Compound, Symmetry, System, Functional, Remark, Result
4H-SiC (P63mc) with Sb on 1.56% of the Si sites (7.6×10²⁰ cm⁻³), -, "periodic array of neutral dopants, site beside 4 C (hexagonal), at the undoped r2SCAN lattice, site symmetry 3m, no spin-orbit coupling", HSE06 on r2SCAN geometries, "this method missed its lab check; another form is close in energy, and other methods may prefer it", "optical effective mass for E ∥ c (pure host, rigid bands, equal electron count) 0.559 m0; optical effective mass perpendicular to the c axis (undoped host, rigid bands, same electron concentration) 0.364 m0"
the gas-phase dissociation ZrCp(NMe2)3 → Zr(NMe2)3 + Cp, -, -, r2SCAN-D4//ωB97X-D3(BJ), not checked against measurements, bond dissociation energy (BDE) at 0 K 3.87 eV
diamond cubic silicon, Fd3̄m, "C interstitial (Cᵢ), global-minimum configuration found for each charge state", r2SCAN, -, "lowest principal value of the defect elastic dipole, q = -1, Fermi energy at the valence-band maximum (expansion positive) -6.5 eV; P_2 (principal elastic dipole components ordered P_1 ≤ P_2 ≤ P_3, positive = expansive), q = -1, E_F = E_VBM 2.3 eV; largest elastic dipole eigenvalue at charge -1, Fermi energy at the valence-band maximum (positive if the lattice expands) 15.0 eV"
the L12 Al3Sc(111) / 11.5 Cl atoms per nm² / L12 Al3Sc(111) junction, -, "listed from the bottom up, close-packed rows parallel, the two leads aligned", PBEsol, the same calculation in r2SCAN missed its lab check; an idealized interface; the parted faces rebuild; a lower structure may exist, smallest work of separation among the possible fracture planes 0.15 J m⁻²
"ZrO₂, antipolar o-phase (Pbca), Mo on 6.25% and compensating vacancies on 3.12% of cation sites", -, "0 GPa, Zr₂₉Mo₂O₆₄ quasirandom supercell, single configuration", r2SCAN+rVV10, -, average Bader charge of Mo 2.83 e; average Bader charge of Zr 2.69 e; average Bader charge of O -1.31 e
first reaction intermediate formed when HF breaks the Si-Ge bond of SiH(GeH₃)(OH)-GeH₃ (a model cluster for SiGe) in water, -, "3 further explicit waters, etchant at 1 mol/L, associative path; at this point: adduct", B3LYP-D4/C-PCM, -, internuclear distance of the scissile Si–Ge bond to the leaving group 2.544 angstrom; internuclear separation R(Si–F) of the new bond 1.788 angstrom; angle θ between the newly formed bond and the bond to the leaving group (LG) 177 °
a-Si₃N₄ with an areal density of 4.3 per nm² for NH₂ and 4.3 per nm² for NH, -, "reaction [C2H3O2]* + Ru(tmm)(CO)3 → [C2H3O2]Ru(tmm)(CO)2* + CO (Ru(tmm)(CO)3 = tricarbonyl(trimethylenemethane)ruthenium) at a full inhibitor layer of acetic acid (bound by AcOH + NH2* → C2H3O2* + NH3; 4.3 per nm²), less one molecule per cell,, supercell area of 1.16 nm²", HSE06-D3(BJ)//r2SCAN+rVV10, not checked against measurements; its edge-sharing tetrahedra may be unusually reactive; one patch of a glass that a learned potential made; the slab has a lower form, "ΔE, separated reactants → adsorbed products 0.61 eV; reaction energy including product desorption, relative to the separated reactants 0.92 eV"
a-In–Ga–Zn–O with cation ratio In:Ga:Zn = 2:1:1, -, "O atom (bonded to 1 In and 2 Ga at 1.81 to 2.16 Å), pristine, quenched model 2", HSE06 on r2SCAN geometries, such values missed their lab check; a learned potential made the glass, ¹⁷O quadrupolar coupling constant C_Q -5.07 MHz
a-GaZnO (Ga:Zn = 5:1), -, "Ga atom (neighbours O at 1.82, 1.85, 1.87 and 1.87 Å; nearest metal Ga at 2.79 Å; 4.12 Å from the defect) at an O vacancy (charge +1; the missing O was bonded to 3 Ga; nearest metals Ga at 1.6 Å, Ga at 2.3 Å, Ga at 2.5 Å, Ga at 2.9 Å and Ga at 3.3 Å)", HSE06 on r2SCAN geometries, not checked against measurements; a learned potential made the glass; it may ionize in a larger cell; this method's Ga and In couplings were 30 to 70% too small in two measured radicals; the isotropic part lacks core polarization; this form is never the stable one in HSE06, isotropic average Tr(A)/3 of the ⁶⁹Ga hyperfine tensor 131 MHz; smallest-magnitude ⁶⁹Ga A-tensor principal value 128 MHz; intermediate-magnitude principal value of the ⁶⁹Ga hyperfine tensor 128 MHz; largest-magnitude ⁶⁹Ga A-tensor principal component 137 MHz
Al₂O₃/Al₀.₂₅Ga₀.₇₅N(0001) interface, -, N atom (bonded to 3 Al at 1.77 to 1.82 Å; 0.2 Å from the defect's centre; 1.0 Å into the amorphous Al2O3 from the interface at the N face (000-1) of Al0.25Ga0.75N) at an O vacancy (charge 0; 1.1 Å into the amorphous Al2O3 from the interface at the N face (000-1) of Al0.25Ga0.75N) in a stack, HSE06, one small model of the interface; the glass has partly ordered; atoms move off their sites, net charge on N from ground-state IAO population analysis -1.15 e
a-InGaO (In:Ga = 1:2), -, "Ga atom (bonded to 5 O at 1.89 to 2.01 Å), pristine, quenched model 2", r2SCAN with semicore states, "such values missed their lab check; a learned potential made the glass; the sign means little, as η is near 1", ⁷¹Ga QCC (C_Q) 15.1 MHz
solid Ru(C5F5)(C5H5) (C5F5 has SMILES Fc1c(F)c(F)[c-](F)c1F), -, "molecular solid, space group: P21/m, formula units per primitive cell: 2, packing: hypothetical, from the Fe analog", rev-vdW-DF2, this method missed its lab check on differences between like compounds, ΔE_ZPE (gas minus crystal) -2.6 kJ mol⁻¹
first intermediate in the aqueous cleavage of the Ti-O bond of Ti(OH)3-OTi(OH)3 (a cluster model of TiO2) by HF with H3O⁺, -, "3 further explicit waters, etchant at 1 mol/L, its parts already together, a path on which the metal first binds the new group; at this point: with the bond whole and a new group other than water on the metal", B3LYP-D4/C-PCM, -, internuclear distance of the scissile Ti–O bond to the leaving group 1.820 angstrom; internuclear separation R(Ti–F) of the new bond 1.824 angstrom; angle θ between the newly formed bond and the bond to the leaving group (LG) 102 °
4H-silicon carbide, -, "C on the Si site adjacent to a H interstitial (C(Si)–Hᵢ), global-minimum configuration found for each charge state", HSE06, its two charges lie on unlike sites or axes; not checked against measurements, "Fermi level above E_V at which the stable charge state changes between +1 and 0, for a hydrostatic volume change of -1.5% 1.477 eV; Fermi level above E_V at which the stable charge state changes between +1 and 0, for a hydrostatic volume change of +1.5% 1.444 eV; (+1/0) charge transition level above the VBM at -2% biaxial strain in the (001) plane 1.428 eV; (+1/0) charge transition level above the VBM at +2% biaxial strain in the (001) plane 1.326 eV; Fermi level above E_V at which the stable charge state changes between +1 and 0, for the lowest-energy defect orientation at -1% strain under uniaxial stress along [100] 1.389 eV; Fermi level above E_V at which the stable charge state changes between +1 and 0, for the lowest-energy defect orientation at +1% strain under uniaxial stress along [100] 1.410 eV"
the gas-phase dissociation Fe(CO)4(CNMe)⁺ → Fe(CO)3(CNMe)⁺ + CO, -, CNMe: methyl isocyanide, ωB97M-V//ωB97X-D3(BJ), not checked against measurements; far from the other functionals; the double hybrid and the other functionals disagree; a ground state's spin is unsure, ΔE of dissociation at 0 K 0.96 eV
bare Pnma-NiSi(010) (shortest cell edge along b), -, "C atom (bonded to 2 F and C, and to Si of the surface; one of 2 alike) of intact adsorbed hexafluorobutadiene, coverage 0.89 × 10¹⁴ cm⁻²", r2SCAN ΔSCF on r2SCAN+rVV10 geometries, "not checked against measurements; the thin slab distorts; the surface is metastable, as it has a lower form; at best metastable, as a reacted form is lower", C 1s core-level shift relative to C bonded to 2 F and one C in gas-phase C₄F₆ after adding the work function of the adsorbate-free surface -3.05 eV; initial-state part of the C 1s XPS chemical shift relative to carbon with 2 F and one C as bonded neighbors in C₄F₆ vapor (work function of the surface before adsorption added) -0.70 eV; final-state contribution ΔE_final to the C 1s BE shift from C bonded to 2 F and C in gaseous C₄F₆ (vacuum-referenced by adding the adsorbate-free surface's work function) -2.35 eV
sublimation Al2(NHtBu)2Cl4(s) → Al2(NHtBu)2Cl4(g), -, "molecular solid, space group: P21/c, formula units per primitive cell: 2, packing: hypothetical, from the Ga analog", PBE0-D4//rev-vdW-DF2, the same calculation in rev-vdW-DF2 missed its lab check on differences between like compounds, energy of sublimation in the static-lattice approximation 106.6 kJ mol⁻¹; enthalpy of sublimation at 298 K 102.7 kJ mol⁻¹; D4 contribution to ΔE_sub (static) 108.9 kJ mol⁻¹
Hf(HBr)(NH)Br on the Hf/N-terminated (100) surface of HfN, -, -, rev-vdW-DF2, the program warned about an electronic state, Hf–N bond length in the adsorbate 1.99 angstrom; N–H bond length in the adsorbate 1.02 angstrom
*N₂H₄ + *Cl → *NH₂NH + *HCl on the mixed N/Ti-terminated TiN(100) surface, -, -, harmonic transition-state theory on RPBE//rev-vdW-DF2, "freeing the products takes more than this barrier; only an estimate, as no saddle converged; a reactant or product has no intact minimum", "lg(k_f/s⁻¹) at 200 °C, site-normalised, unit coverages -0.3; lg(k_f/s⁻¹) at 300 °C, site-normalised, unit coverages 2.3; lg(k_f/s⁻¹) at 400 °C, site-normalised, unit coverages 4.1"
tetragonal (P4mm) BaTiO₃(001) sandwiched between short-circuited Cr(001) electrodes, -, "17-cation-layer film, TiO₂ termination, bcc-Cr strained to the film lattice, abrupt monodomain model", r2SCAN+rVV10, "not checked against measurements; sensitive to spin; carriers spilled into the film in r2SCAN+rVV10, so barriers and fields reflect a pinned band edge, not the interface", out-of-plane internal field E_int in the film (positive if parallel to the polarization) -2.0 MV/cm
a Ga dangling bond (backed by three N) near the interface of SiO2 on the polar faces of GaN, -, "0.7 Å into the GaN from interface 1, the Ga face, (0001), of GaN against SiO2, total charge 0, reaction: Ga• + H2O → Ga-OH + H", RPBE, "one path at one site in one model; the released atom ends up bonded, not free; the end is hardly a minimum; the end differs between HSE06 and r2SCAN; not checked against measurements", ΔE_rxn 1.58 eV
gas-phase reaction CH3C(CH3)C(CH3)CH3 → CH3C(CH3)CCH3 + CH3, -, -, a collision-limit estimate on CCSD(T)//PBE0-D3(BJ) with Lindemann falloff, not checked against measurements, "lg(k_upper / s⁻¹) at 300 °C, 100 Pa of N₂ -17.0"
adsorbate-free CoSi₂(111) cut to expose an intact Si-Co-Si sandwich layer, -, "Si atom (in SiH2; bonded to 2 H, and to Co and 2 Si of the surface) of reacted SiH2I2 (split into SiH2 (on Co and Si) and 2 × I (on Co and Si)), coverage 0.91 × 10¹⁴ cm⁻²", RPBE ΔSCF on r2SCAN+rVV10 geometries, not checked against measurements; other products may be lower, Si 2p3/2 XPS chemical shift vs. Si bonded to 2 H and 2 I in SiH₂I₂ vapor with the adsorbate-free surface's work function added -3.29 eV
bare monoclinic ZrO2(-111), -, "reaction Hf(NMe2)3* → Hf(NMe2)2* + NMe2* (further dissociation; following Hf(NMe2)4 → Hf(NMe2)3* + NMe2*; the grafted Hf is bonded to three O of the surface), 1.33 nm² cell", r2SCAN+rVV10, -, ZPE correction to the barrier -0.01 eV; change in zero-point energy on reaction 0.00 eV